Simulation summary

ωB97M-V//ωB97X-D3(BJ) run on the gas-phase dissociative electron attachment e⁻ + Mo(CO)2(PF3) → Mo(CO)(PF3)⁻ + CO (remark: not checked against measurements) finished: thermochemical threshold energy at 0 K = 1.09 eV
LDA run on CaGeO3 perovskite (space group Pnma) finished: static dielectric constant (at 0 K) = 17.6